Computed values

With r²SCAN, we obtain for Al7Sb5As2 (R3m) (+2% biaxial strain in the (0001) plane, other dimensions held) a hole mass (harmonic mean over directions) of 0.241 m_e, an energy relative to the unstrained cell of 9.679 meV/atom and a mean in-plane stress, positive in tension of 2.692 GPa.

With rev-vdW-DF2, we obtain for PbBi2Te2Se2 (No. 10) (-1.5% uniaxial deformation along [100]) (remark: doubtful: the gap is so narrow that the bands may be inverted) a hole mass (harmonic mean over directions) of 0.131 m_e.

Calculations on ordered Al0.5Ga0.5Se (No. 8) with LDA yield a hole mass (harmonic mean over directions) of 0.371 m_e.

With GLLB-SC, we obtain for LiAg2TaSe4 (No. 82) (-4.5% uniaxial deformation along [100]) (remark: doubtful) a hole mass (harmonic mean over directions) of 1.337 m_e.

Calculations on SrSiVSbO8 (No. 143) with GGA-PBEsol (remark: doubtful) yield a hole mass (harmonic mean over directions) of 2.659 m_e.

With GGA-PBEsol, we obtain for Pb2HfZrO6 (No. 123) (remark: doubtful) a hole mass (harmonic mean over directions) of 1.613 m_e.

With MS0, we obtain for wurtzite magnesium telluride a hole mass (harmonic mean over directions) of 0.522 m_e.

Calculations on BeCd2SSe2 (No. 44) with GGA-PBEsol yield a hole mass (harmonic mean over directions) of 0.262 m_e, a shear modulus (Hill average) of 20.85 GPa, a Young's modulus (Hill average) of 56.32 GPa, a Poisson's ratio (Hill average) of 0.351 and a longitudinal speed of sound in a polycrystal of 4.205 km/s.